[r²SCAN+rVV10] Cs3SO4F (space group P-43m), neutral O interstitial, 36-atom cell, from the pure elements (remark: doubtful: it includes the strain energy of another functional's geometry): energy of formation = 2.99 eV
[AM05] hexagonal Y₅Si₃ (space group P6₃/mcm), substitutional Ir on the Si site, 1 in 12 (remark: doubtful: it includes the strain energy of another functional's geometry): substitutional energy = 0.70 eV
[vdW-DF2] CoPdNi2 (space group P4/mmm), (110) surface, 3.6 Å film: magnetic moment = 0.89 μB/atom
[BLYP] zircon-type yttrium chromate(V), (110)-oriented surface, 7.5 Å film: magnetic moment = 0.17 μB/atom